First-principles data

orthorhombic Pb5Zr2Ti3O15 (PZT 40/60) (Pmm2, no. 25), N at an interstitial site (N_i); r2SCAN, against HSE06's band edges; defect donor level below the conduction band edge: 2.04 eV; acceptor ionisation energy (E_A − E_V): 1.44 eV; distance of the deepest charge transition level from the closer band edge: 1.44 eV